With DFT (PBEsol), we obtain for K2NaSbO4 (#82) (remark: doubtful) a hole effective mass mh* harmonically averaged over directions of 8.073 m_0.
Calculations on Cs2SrMnBr6 (#164) with DFT (PBEsol) (remark: doubtful) yield a hole effective mass mh* harmonically averaged over directions of 2.496 m_0.
With r2SCAN+rVV10, we obtain for SrCdAsI (#166) a hole effective mass mh* harmonically averaged over directions of 0.328 m_0.
Calculations on SrCaTiPtO6 (I-4) with DFT (PBEsol) (remark: doubtful: two programs disagree under PBEsol) yield a hole effective mass mh* harmonically averaged over directions of 1.903 m_0.
With DFT (r2SCAN), we obtain for Ag2PbSnCl6 (#146) (remark: doubtful) a hole effective mass mh* harmonically averaged over directions of 1.654 m_0.
With AM05, we obtain for ordered Mg0.8Cd0.2O (#12) (remark: doubtful) a hole effective mass mh* harmonically averaged over directions of 1.944 m_0.
With DFT (PBEsol), we obtain for CdGa2Se3Te (#1) a hole effective mass mh* harmonically averaged over directions of 0.245 m_0, a G_VRH of 19.22 GPa, a Young's modulus (Voigt–Reuss–Hill average) of 48.72 GPa, a Poisson's ratio (Voigt–Reuss–Hill average) of 0.267, a vL (polycrystal) of 3.333 km/s and a speed of sound (shear waves, polycrystal) of 1.878 km/s.
With HSE03, we obtain for La2CrCoO6 (#148) a hole effective mass mh* harmonically averaged over directions of 2.562 m_0, a maximum zone-centre vibrational frequency of the computational cell of 725.8 cm-1 and a maximum local spin moment of 3.172 μB.
With MGGAC, we obtain for NiMoF6 (#148) (remark: doubtful) a hole effective mass mh* harmonically averaged over directions of 7.984 m_0.
Calculations on NaBiSTe (R3m) with DFT (PBEsol) (remark: doubtful) yield a hole effective mass mh* harmonically averaged over directions of 0.626 m_0.
Calculations on Cs5AuO2Te (#123) with DFT (r2SCAN) (remark: doubtful) yield a hole effective mass mh* harmonically averaged over directions of 1.948 m_0.
With DFT (r2SCAN), we obtain for Ga4Al3P4As3 (#160) a hole effective mass mh* harmonically averaged over directions of 0.273 m_0.